First-principles data

Within harmonic transition-state theory on rev-vdW-DF2, the reaction H2* → 2 H* on Al-terminated RuAl(100) precovered with 7.4 Al per nm² (periodic surface cell of 1.07 square nanometres) (remark: this method missed its lab check on clean surfaces' barriers; a stray imaginary mode, so a lower structure may lie near) is found to have a base-10 logarithm of the forward reaction rate constant in s⁻¹ at 200 °C of 2.8, a base-10 logarithm of the forward reaction rate constant in s⁻¹ at 300 °C of 4.0 and a base-10 logarithm of the forward reaction rate constant in s⁻¹ at 400 °C of 4.8.
Within harmonic transition-state theory on r2SCAN+rVV10//rev-vdW-DF2, the reaction NH3* → NH2* + H* on Mo(321) (remark: the same calculation in rev-vdW-DF2 missed its lab check on barriers) is found to have a base-10 logarithm of the forward reaction rate constant in s⁻¹ at 200 °C of 7.0, a base-10 logarithm of the forward reaction rate constant in s⁻¹ at 300 °C of 7.9, a base-10 logarithm of the forward reaction rate constant in s⁻¹ at 400 °C of 8.5, a log10 of the reverse rate constant in s⁻¹ at 300 °C, per site at unit coverages of -5.1 and a base-10 logarithm of the reactive sticking coefficient at 300 °C of 0.0.
Within harmonic transition-state theory on rev-vdW-DF2, Ta(HBr)NBr2* → TaNBr2* + HBr* on the N-terminated ε-TaN(10-11) surface (remark: this method missed its lab check on barriers; no saddle, as the path falls straight to the products) is found to have a base-10 logarithm of the forward reaction rate constant in s⁻¹ at 200 °C of 12.3, a base-10 logarithm of the forward reaction rate constant in s⁻¹ at 300 °C of 12.3, a base-10 logarithm of the forward reaction rate constant in s⁻¹ at 400 °C of 12.3 and a log10 of the reverse rate constant in s⁻¹ at 300 °C, per site at unit coverages of 6.1.
Within harmonic transition-state theory on r2SCAN+rVV10//rev-vdW-DF2, the elementary step CHCHCH* → C2H2* + CH* on RhAl(110) with mixed Al/Rh termination (remark: the same calculation in rev-vdW-DF2 missed its lab check on barriers; the saddle has no imaginary mode on a rigid slab; the barrier may be too low, as DFT didn't follow the whole path) is found to have a base-10 logarithm of the forward reaction rate constant in s⁻¹ at 200 °C of 0.2, a base-10 logarithm of the forward reaction rate constant in s⁻¹ at 300 °C of 2.5, a base-10 logarithm of the forward reaction rate constant in s⁻¹ at 400 °C of 4.1 and a log10 of the reverse rate constant in s⁻¹ at 300 °C, per site at unit coverages of 1.7.